Computed values

| Compound | Symmetry | System | Method | Result |
|---|---|---|---|---|
| Cu<sub>3</sub>In | P-3m1 | - | PBEsol | average Fermi velocity 8.854 10⁵ m/s |
| MgInAlO<sub>4</sub> | R3m | +1.5% uniaxial strain along [0001], other dimensions held | PBEsol | strain energy 1.851 meV atom⁻¹; uniaxial tensile stress (negative in compression) 3.877 GPa |